Compound  Symmetry  Case  Theory  Result
CdZn2STe2  I-4m2  -  PET-OMAD-S (machine-learned potential)  formation energy -0.5 eV/atom
ordered Hg0.2Zn0.8Te  Imm2  (100)-oriented surface, film thickness 6.5 Å  r2SCAN  electron affinity 3.5 eV